[r²SCAN] Br5In2K3 in I4/mmm, neutral missing K atom (site 2 of 2), simulation box of 30 atoms: average outward breathing displacement of the defect's nearest neighbours = 0.104 Å, maximum host-atom displacement Δr_max = 0.474 Å
[r²SCAN] CoLaSrY2 in P4/mmm, neutral missing Sr atom, simulation box of 30 atoms: average outward breathing displacement of the defect's nearest neighbours = -0.069 Å, maximum host-atom displacement Δr_max = 0.163 Å
[r²SCAN] C3GeSi8 in Pmm2, neutral missing Si atom (site 1 of 5), simulation box of 24 atoms (remark: doubtful: the result may have an error that comes from the set-up or the analysis): average outward breathing displacement of the defect's nearest neighbours = 0.270 Å
[GGA-PBEsol] Li2CrF6 in P42/mnm, neutral F vacancy (site 1 of 2), 36-atom cell: average outward breathing displacement of the defect's nearest neighbours = 0.247 Å, maximum host-atom displacement Δr_max = 0.358 Å
[r²SCAN] IrRh2Ta3 in P4/mmm, neutral missing Ta atom (next to 4 Ir, 4 Rh and 4 Ta), simulation box of 24 atoms: average outward breathing displacement of the defect's nearest neighbours = -0.069 Å, maximum host-atom displacement Δr_max = 0.156 Å
[HSE] Be2HgS4Zn in Cm, neutral Be-on-Zn antisite defect, simulation box of 32 atoms: average outward breathing displacement of the defect's nearest neighbours = -0.172 Å, maximum host-atom displacement Δr_max = 0.184 Å
[r²SCAN] IrLi3O4 in P-1, neutral missing Li atom (site 2 of 2), simulation box of 32 atoms: average outward breathing displacement of the defect's nearest neighbours = 0.070 Å, maximum host-atom displacement Δr_max = 0.121 Å
[r²SCAN] AsIn6N5 in P3m1, neutral missing In atom (site 3 of 6), simulation box of 36 atoms: average outward breathing displacement of the defect's nearest neighbours = 0.406 Å, maximum host-atom displacement Δr_max = 0.704 Å
[r²SCAN] TiCuAl in P-6m2, neutral Cu-on-Al antisite, 36-atom cell: average outward breathing displacement of the defect's nearest neighbours = 0.001 Å, maximum host-atom displacement Δr_max = 0.069 Å
[r²SCAN] AlBa3N3 in P63/m, neutral missing Ba atom, simulation box of 42 atoms: average outward breathing displacement of the defect's nearest neighbours = 0.214 Å, maximum host-atom displacement Δr_max = 0.333 Å
[r²SCAN] AlO6Y3 in R-3, neutral Al-on-Y antisite defect, simulation box of 40 atoms: average outward breathing displacement of the defect's nearest neighbours = -0.174 Å, maximum host-atom displacement Δr_max = 0.595 Å
[r²SCAN] La2SbSe in P4/mmm, neutral La vacancy (next to 2 Sb and 4 Se), 32-atom cell: average outward breathing displacement of the defect's nearest neighbours = 0.070 Å, maximum host-atom displacement Δr_max = 0.125 Å
[GGA-PBEsol] Sc3Zr3MnAs2 in P31m, neutral Mn-on-As antisite, 27-atom cell: average outward breathing displacement of the defect's nearest neighbours = -0.007 Å, maximum host-atom displacement Δr_max = 0.085 Å
[r²SCAN] Lu5Tl3 in P63/mcm, neutral Tl vacancy, 32-atom cell: average outward breathing displacement of the defect's nearest neighbours = 0.012 Å, maximum host-atom displacement Δr_max = 0.124 Å
[r²SCAN] Ag6InSb in Pmm2, neutral Ag-on-In antisite defect, simulation box of 32 atoms: average outward breathing displacement of the defect's nearest neighbours = -0.025 Å, maximum host-atom displacement Δr_max = 0.039 Å
[r²SCAN] As3Ga5InP3 in Pmm2, neutral missing Ga atom (next to 3 As and 1 P), simulation box of 24 atoms: average outward breathing displacement of the defect's nearest neighbours = -0.182 Å, maximum host-atom displacement Δr_max = 0.276 Å
[r²SCAN] YRuGa in P-6m2, neutral Ru vacancy, 36-atom cell: average outward breathing displacement of the defect's nearest neighbours = 0.049 Å, maximum host-atom displacement Δr_max = 0.053 Å
[GGA-PBEsol] MgAgAs-type AuErSn, neutral missing Er atom, simulation box of 24 atoms: average outward breathing displacement of the defect's nearest neighbours = -0.074 Å, maximum host-atom displacement Δr_max = 0.074 Å
[r2SCAN+D3(BJ)] Hf2Se4TaTe2 in P3m1, neutral missing Ta atom, simulation box of 36 atoms: average outward breathing displacement of the defect's nearest neighbours = 0.012 Å, maximum host-atom displacement Δr_max = 0.195 Å
[r²SCAN] Au7In2MnSb2 in I4/mmm, neutral Sb-on-In antisite defect, simulation box of 24 atoms (remark: not the ground state): average outward breathing displacement of the defect's nearest neighbours = 0.014 Å, maximum host-atom displacement Δr_max = 0.037 Å
[r²SCAN] Ga2InRuSc4 in R-3m, neutral In-on-Sc antisite defect (8-fold site), simulation box of 32 atoms: average outward breathing displacement of the defect's nearest neighbours = 0.022 Å, maximum host-atom displacement Δr_max = 0.263 Å
[r²SCAN] Co2NbRh in P4/mmm, neutral Nb-on-Rh antisite defect, simulation box of 32 atoms: average outward breathing displacement of the defect's nearest neighbours = 0.033 Å, maximum host-atom displacement Δr_max = 0.068 Å
[HSE] NaSr2InBr6 in R3, neutral Br vacancy (site 2 of 2), 30-atom cell: average outward breathing displacement of the defect's nearest neighbours = -0.235 Å, maximum host-atom displacement Δr_max = 1.014 Å
[r²SCAN] Ag3BiTe4 in C2/m, neutral Ag-on-Te antisite defect (next to 5 Ag and 1 Bi), simulation box of 24 atoms: average outward breathing displacement of the defect's nearest neighbours = -0.072 Å, maximum host-atom displacement Δr_max = 0.260 Å